Calculated properties

Q: What does r²SCAN+rVV10 give for wurtzite Al0.75Sc0.25N with 8.33% Y on the cation sublattice ((0001) film at -2% biaxial strain, one quasi-random Al32Sc12Y4N48 cell)?
A: The mean Al charge state from Bader partitioning, positive for electron loss is 2.49 e, the mean Y charge state from Bader partitioning, positive for electron loss is 1.95 e, the mean Sc charge state from Bader partitioning, positive for electron loss is 1.87 e and the mean N charge state from Bader partitioning, positive for electron loss is -2.29 e.

Q: What does r²SCAN molecular dynamics give for the recoil ejection of Si from the surface of bare α-quartz SiO2(0001), closed by siloxane bridges (kick along the outward normal to the Si atom, which has 4 Si-O bonds to the surface and lies 0.63 Å below the highest atom, 1.44 nm² cell at 0 K) (remark: not checked against measurements)?
A: The min. recoil energy required for ejection is 25.6 eV and the recoil threshold energy normalised by the frozen-atom removal energy is 1.23.

Q: What does rev-vdW-DF2 give for the reaction MoO(PhEt)* → Mo(PhEt)* + O* on Mo(110) (PhEt: ethylbenzene) (remark: this method puts whole depositions too far uphill)?
A: The reaction energy for separately adsorbed reactants and products is -0.15 eV.

Task: estimate the rev-vdW-DF2 result for 3R-stacked bilayer WSe2 (AbA BcB) (under a vertical pressure of 4 GPa, sites lettered from the bottom, anions in capitals) (remark: not checked against measurements; sensitive to the choice of valence shells).
Answer: interlayer distance between facing atomic planes 2.845 angstrom

Task: estimate the transition-state theory on rev-vdW-DF2//r²SCAN+rVV10 result for the etch step *WO2 + *O → WO3(g) (the W is an adatom, and takes O from the terrace) on W(110) with 3.5 O per nm² on its terrace (1.13 nm² cell) (remark: not checked against measurements; the products lie above the transition state).
Answer: log10 of the rate constant of the barrier-crossing step at 25 °C, with k in s⁻¹ 0.7, log10 of the rate constant of the barrier-crossing step at 250 °C, with k in s⁻¹ 6.1 and log10 of the rate constant of the barrier-crossing step at 600 °C, with k in s⁻¹ 9.0

Q: What does ωB97M-V//ωB97X-D3(BJ) give for the gas-phase dissociative ionization e⁻ + CoCl2(NHMe2) → CoCl(NHMe2)⁺ + Cl + 2 e⁻ (remark: not checked against measurements)?
A: The Eth (thermochemical, 0 K) is 10.87 eV.

Q: What does ωB97M-V//ωB97X-D3(BJ) give for gaseous InCl(NH3) (name: amminechloroindium)?
A: The cation relaxation energy (E_relaxed − E_neutral geometry) is -0.54 eV.

Q: What does rev-vdW-DF2//r²SCAN+rVV10 give for the reaction [C5H7O2]* + Mo(CO)6 → [C5H7O2]Mo(CO)5* + CO at a full inhibitor layer of acetylacetone (enol) (bound by Hacac + NH2* → C5H7O2* + NH3; 3.4 per nm²), less one molecule per cell, on a-Si3N4 with 4.3 NH2/nm² and 4.3 NH/nm² (1.16 nm² cell) (remark: not checked against measurements; an unconfirmed saddle; its edge-sharing tetrahedra may be unusually reactive; one patch of a glass that a learned potential made; the slab has a lower form)?
A: The transition-state energy relative to the separated reactants is 0.69 eV and the Ea from the adsorbed state is 1.24 eV.

Q: What does HSE06 (partly with r²SCAN force constants) + T-matrix and Boltzmann transport give for interstitial Ni in monoclinic hafnium dioxide in P21/c (charge +2, no free-carrier scattering, averaged over directions) (remark: the same calculation in r2SCAN missed its lab check on dopants that give free carriers; the defect's scattering is probably a little low; the host's anharmonic force constants fit less well than usual)?
A: The critical defect density nc for a 10% loss of lattice thermal conductivity (LTC) at 300 K is 7e+19 per cm³.

Task: estimate the PBEsol + Landauer transport result for the hcp Ru(0001)/3.5 F atoms per nm²/hcp Ru(0001) junction (listed from the bottom up, close-packed rows parallel) (remark: the same calculation in r2SCAN missed its lab check on sharp joins of pure metals; an idealized interface).
Answer: specific resistance 0.220 fΩ m², R̄ 27.1 % and areal Landauer conductance 1.231 ×10¹⁵ S/m²

Q: What does transition-state theory on rev-vdW-DF2//r²SCAN+rVV10 give for HfCl4 adsorbed on a full inhibitor layer of trimethoxy(propyl)silane (bound by Si(nPr)(OMe)3 + H* → SiC5H13O2* + CH4O; 1.8 per nm²) on O-covered TiN(111) (1 ML O in the sites the next N layer would occupy), 1/3 of the O carrying H (1.62 nm² cell, gas at 10 Pa) (remark: not checked against measurements; with estimated vibrations)?
A: The log10(θ) at adsorption-desorption equilibrium for the intact molecule, 250 °C, reactions ignored is -8.7.

Task: estimate the ωB97X-D3(BJ) result for the transition state of the gas-phase protolysis Ni(CH2CHCH2)Cp + HCOOH → Ni(HCOO)Cp + CH3CHCH2 (singlet path) (remark: spin-contaminated).
Answer: r(Ni–C) for the bond being broken 2.01 angstrom, Mayer bond index of the breaking Ni···C bond 0.99, r(H–O) for the bond being broken 1.17 angstrom, Mayer bond index of the breaking H···O bond 0.52, bond-forming Ni···O distance 1.97 angstrom and MBO(Ni···O) for the bond being formed 0.44

Task: estimate the transition-state theory with Eckart tunneling on CCSD(T)//ωB97X-D3(BJ) result for SiH2I2 + Si2H6 → SiH3SiH2I + SiH3I (silylation, gas phase) (remark: not checked against measurements; its basis overbinds saddles with such heavy atoms, so the barrier is probably too low).
Answer: log₁₀ of the second-order rate constant (cm³ molecule⁻¹ s⁻¹) in the infinite-pressure limit at 100 °C -47.1, log₁₀ of the second-order rate constant (cm³ molecule⁻¹ s⁻¹) in the infinite-pressure limit at 200 °C -40.1, log₁₀ of the second-order rate constant (cm³ molecule⁻¹ s⁻¹) in the infinite-pressure limit at 300 °C -35.6 and log₁₀ of the second-order rate constant (cm³ molecule⁻¹ s⁻¹) in the infinite-pressure limit at 400 °C -32.4

Task: estimate the rev-vdW-DF2 result for *MoO(H2O)(NH2) → *MoO(NH2) + *H2O on β-Mo2N(001) (Mo/N-terminated) (remark: this method puts whole depositions too far uphill).
Answer: reaction energy for separately adsorbed reactants and products -0.08 eV

Q: What does DFT (r2SCAN) give for an O atom (bonded to 2 In and 1 Ga; 3.73 Å from the defect) at an O vacancy (charge +2; the missing O was bonded to 1 In and 2 Ga; nearest metals Ga at 2.0 Å, Ga at 2.1 Å, In at 2.2 Å, Ga at 3.2 Å and In at 3.2 Å) in amorphous In-Ga oxide (In:Ga = 3:1) (remark: such values missed their lab check; a learned potential made the glass)?
A: The ¹⁷O QCC (C_Q) is 4.42 MHz and the ηQ is 0.20.

Task: estimate the DFT (r2SCAN) result for polar orthorhombic (Pca21) HfO2 with Al on 6.25% of the cation sites and compensating vacancies on 1.56% of the O sites, with the dopants filling adjacent cation planes in turn, normal to the polar phase's b axis (stress-free, Hf30Al2O63 cell, uniform polarization reversal with the polar and spacer layers swapping roles) (remark: not checked against measurements).
Answer: reaction energy of polarization switching, E_final − E_initial, without dopant rearrangement 8.1 meV per formula unit and Ps = ΔP/2 along the c axis 41.8 μC cm⁻²